Simulation summary

Calculations on the gas-phase reaction AuCl(CNMe) → AuCl + CNMe (CNMe: methyl isocyanide) with PBE0-D3(BJ) (remark: this method missed its lab check) yield a bond strength as the dissociation enthalpy at T = 298 K of 274.0 kJ/mol and a reaction entropy at 298 K and 1 bar of 154 J/(mol K).

With r2SCAN-D4//PBE0-D3(BJ), we obtain for the gas-phase reaction InCl2(dmp) → InCl2 + dmp (dmp: 3-dimethylaminopropyl) (remark: not checked against measurements) a bond strength as the dissociation enthalpy at T = 298 K of 316.1 kJ/mol.

With ωB97M-V//PBE0-D3(BJ), we obtain for the gas-phase reaction W(vtms)(CO)5 → W(vtms)(CO)4 + CO (vtms: vinyltrimethylsilane) (remark: this method missed its lab check) a bond strength as the dissociation enthalpy at T = 298 K of 124.9 kJ/mol, a free energy change ΔG for the reaction at 298 K, 1 bar of 81 kJ/mol, a free energy change ΔG for the reaction at 500 K, 1 bar of 49 kJ/mol and a free energy change ΔG for the reaction at 700 K, 1 bar of 18 kJ/mol.

With ωB97M-V//PBE0-D3(BJ), we obtain for the gas-phase reaction ZnCl(hmds) → ZnCl + hmds (hmds: bis(trimethylsilyl)amido) (remark: not checked against measurements; unsure, as CCSD(T) disagrees) a bond strength as the dissociation enthalpy at T = 298 K of 382.3 kJ/mol, a free energy change ΔG for the reaction at 298 K, 1 bar of 327 kJ/mol, a free energy change ΔG for the reaction at 500 K, 1 bar of 288 kJ/mol and a free energy change ΔG for the reaction at 700 K, 1 bar of 249 kJ/mol.

Calculations on the gas-phase reaction BCl2(acac) → BCl(acac) + Cl (acac: acetylacetonato) with r2SCAN-D4//PBE0-D3(BJ) (remark: not checked against measurements) yield a bond strength as the dissociation enthalpy at T = 298 K of 320.7 kJ/mol.

Calculations on the gas-phase reaction TaF5(thf) → TaF5 + THF (thf: tetrahydrofuran) with CCSD(T)//PBE0-D3(BJ) (remark: not checked against measurements) yield a bond strength as the dissociation enthalpy at T = 298 K of 130.0 kJ/mol.

Calculations on the gas-phase reaction GeF → Ge + F with r2SCAN-D4//PBE0-D3(BJ) yield a bond strength as the dissociation enthalpy at T = 298 K of 512.3 kJ/mol.

Calculations on the gas-phase reaction ZrCl3(OiPr) → ZrCl2(OiPr) + Cl with PBE0-D3(BJ) (remark: not checked against measurements) yield a bond strength as the dissociation enthalpy at T = 298 K of 484.1 kJ/mol and a reaction entropy at 298 K and 1 bar of 139 J/(mol K).

Calculations on the gas-phase reaction HfCp2H2 → HfCp2H + H with ωB97M(2)//PBE0-D3(BJ) (remark: not checked against measurements) yield a bond strength as the dissociation enthalpy at T = 298 K of 312.6 kJ/mol.

Calculations on the gas-phase reaction HfF4(C2H4) → HfF4 + C2H4 with CCSD(T)//PBE0-D3(BJ) (remark: not checked against measurements) yield a bond strength as the dissociation enthalpy at T = 298 K of 29.8 kJ/mol.

Calculations on the gas-phase reaction V(NtBu)(NEtMe)3 → V(NtBu)(NEtMe)2 + NEtMe with PBE0-D3(BJ) (remark: not checked against measurements) yield a bond strength as the dissociation enthalpy at T = 298 K of 271.4 kJ/mol and a reaction entropy at 298 K and 1 bar of 216 J/(mol K).

With r2SCAN-D4//PBE0-D3(BJ), we obtain for the gas-phase reaction NbCl4 → NbCl3 + Cl (remark: not checked against measurements) a bond strength as the dissociation enthalpy at T = 298 K of 414.7 kJ/mol.

With ωB97M(2)//PBE0-D3(BJ), we obtain for the gas-phase reaction SiMe2 → SiMe + Me a bond strength as the dissociation enthalpy at T = 298 K of 315.6 kJ/mol.

Calculations on the gas-phase reaction Ru(allyl)2(CO)2 → Ru(allyl)(CO)2 + allyl with PBE0-D3(BJ) (remark: not checked against measurements) yield a bond strength as the dissociation enthalpy at T = 298 K of 227.6 kJ/mol and a reaction entropy at 298 K and 1 bar of 208 J/(mol K).

With ωB97M(2)//PBE0-D3(BJ), we obtain for the gas-phase reaction PH2Et → PH2 + Et a bond strength as the dissociation enthalpy at T = 298 K of 298.0 kJ/mol.

Calculations on the gas-phase reaction Pd(guan)2 → Pd(guan) + guan (guan: N,N'-diisopropyl-2-dimethylamidoguanidinato) with r2SCAN-D4//PBE0-D3(BJ) (remark: not checked against measurements) yield a bond strength as the dissociation enthalpy at T = 298 K of 339.7 kJ/mol.